Simulation summary

* amorphous InGaZnO4, O atom (bonded to 2 In and 2 Ga at 1.87 to 2.45 Å), defect-free, quenched sample 4: DFT (r2SCAN) (remark: such values missed their lab check; a learned potential made the glass; the sign means little, as η is near 1) quadrupole coupling C_Q of ¹⁷O 2.37 MHz, field-gradient asymmetry η 0.99